Computed values

compound & symmetry & system & functional & remark & result \\
\hline
SiC & F$\bar{4}$3m, no. 216 & interstitial carbon at the 90° Shockley partial with an silicon core, Burgers vector 1/6⟨112⟩, line along ⟨110⟩, glide plane (111), core structure: glide set, with the double-period reconstruction, one defect per 12.3 Å of line & HSE06 on r²SCAN geometries & not checked against measurements & transition level above the bulk valence band (+1/0, in the bulk) 1.74 eV \\
GaAs & F$\bar{4}$3m, no. 216 & V_Ga at the Ga core of the Lomer edge dislocation, Burgers vector 1/2⟨110⟩, line along ⟨110⟩, glide plane (001), core structure: 5/7 ring, one defect per 16.0 Å of line & r2SCAN & not checked against measurements; the crystal between the cell's cores is strongly sheared; a neighbour fills the vacancy at the core or in the bulk & transition level above the bulk valence band (+1/-1, in the bulk) 0.19 eV; transition level above the bulk valence band (-1/-2, in the bulk) 0.30 eV; transition level above the bulk valence band (-2/-3, in the bulk) 0.53 eV \\
Si & Fd$\bar{3}$m, no. 227 & Pd substituting for Si at the 90° Shockley partial, Burgers vector 1/6⟨112⟩, line along ⟨110⟩, glide plane (111), core structure: glide set, with the single-period reconstruction, one defect per 15.4 Å of line & r2SCAN & not checked against measurements & transition level above the bulk valence band (+1/0, in the bulk) 0.24 eV; transition level above the bulk valence band (0/-1, in the bulk) 0.66 eV \\